Calculated properties

| Crystal | System | Theory | Remark | Result |
|---|---|---|---|---|
| amorphous HfO2 with 6.7 OH per nm², then modified (added HF: 6.7 per nm²) | recoil ejection of H2O from the surface, kick along the outward normal to the group H2O as a whole, which has no covalent bonds to the surface and whose H is outermost, 1.19 nm² cell at 0 K, one trajectory after a recoil of 1.017 eV | r2SCAN molecular dynamics | may be off, as the trajectory didn't conserve energy well; a learned potential made the glass | restoring force on H₂O at 16.3 fs 0.53 eV/Å; restoring force on H₂O at 34.3 fs 0.42 eV/Å; restoring force on H₂O at 56.8 fs 0.25 eV/Å; restoring force on H₂O at 82.3 fs 0.17 eV/Å; restoring force on H₂O at 112.3 fs 0.08 eV/Å |
| SiO₂ α-cristobalite (101) with 4.9 Q3 silanols per nm², subsequently modified by adding 1.2 HCl per nm² | recoil ejection of H2O from the surface, kick along the outward normal to the group H2O as a whole, which has 1 O-Si bond to the surface and whose O lies 1.40 Å below the highest atom, 1.63 nm² cell at 0 K, one trajectory after a recoil of 7.274 eV | r2SCAN molecular dynamics | may be off, as the trajectory didn't conserve energy well | restoring force on H₂O at 6.38 fs 5.52 eV/Å; restoring force on H₂O at 13.99 fs 3.76 eV/Å; restoring force on H₂O at 24.44 fs 1.81 eV/Å; restoring force on H₂O at 39.95 fs 0.63 eV/Å; restoring force on H₂O at 56.24 fs 0.39 eV/Å; restoring force on H₂O at 76.67 fs 0.14 eV/Å |